DFT results

At the r2SCAN level, LuAuS2 (01-15) (space group R-3m, #166) shows a surface energy of 0.54 J/m².
According to r2SCAN, NbGe2 (space group Cmcm, #63) has a density of 7.86 g/cm³, an energy above competing phases of 148 meV/atom, a cohesive energy of 4.90 eV/atom and a states at Fermi level of 0.51 per eV per atom. Measurements on NbGe2 (CrSi2 type, P6222) find a density of 8.295 g/cm³ (X-ray density).
At the r2SCAN+rVV10 level, Ag16Cd7Mn2Sn7Te24S6I2 (space group Cm) shows a shear modulus of 12 GPa and a Young's modulus of 33 GPa.
At the r2SCAN level, ScTi2VO6 (space group R3, #146) shows a shear modulus of 89 GPa and a Young's modulus of 233 GPa.
According to HSE06, DyGaO3 (space group Pnma, #62) (remark: 4f levels left out) has a calculated least direct gap of 5.74 eV and a calculated band gap with spin-orbit coupling of 5.72 eV.
At the r2SCAN level, Ti2PSe2 (space group P-3m1) shows a density of 4.70 g/cm³, an energy above competing phases of 18 meV/atom, a cohesive energy of 4.85 eV/atom and a states at Fermi level of 0.39 per eV per atom.
At the r2SCAN level, KCuS (100) (space group Pnma, #62) shows a surface energy of 0.19 J/m².
According to r2SCAN+rVV10, NaGaTe2 (101) (space group I-42d, #122) (against: water) (remark: from the mean of two faces 0.3 eV apart) has a semilocal ionisation energy of 5.34 eV and a semilocal electron affinity of 3.37 eV.
According to r2SCAN+rVV10, Bi2Ge2S5 (space group P-3m1, #164) has a density of 5.75 g/cm³, an energy above competing phases of 85 meV/atom and a cohesive energy of 3.48 eV/atom.
According to r2SCAN, GdAg15Al7[BO3(OH)](BO4)7 (space group P1, #1) has an energy of formation of -1.88 eV per atom.
According to RPBE, Fe2PdPt (111) (space group P4/mmm, #123) (slab: large) has an adsorption energy of O by RPBE of 0.03 eV.
At the r2SCAN+rVV10 level, CsTaWN4 (space group P-3m1, #164) shows a net moment of 0.00 μB per atom.
At the r2SCAN level, an interstitial H atom in Cr3Si5B (space group C2, #5) shows a binding energy of one added H atom of -0.77 eV, a volume that one added H atom takes up of 2.5 Å³ and a change of the cell's net moment with one H atom added of -1.01 μB.
According to r2SCAN, a neutral Ca vacancy defect in Ca2AuSi3 (space group Fmmm, #69) (Ca-rich growth conditions) has a defect formation energy of 3.43 eV.
At the r2SCAN level, Mo4Al3B4 (space group Immm, #71) shows an energy of formation of -0.39 eV per atom.
According to r2SCAN+rVV10, Sr3TaF11 (space group P21/c) has an energy of formation of -4.02 eV per atom.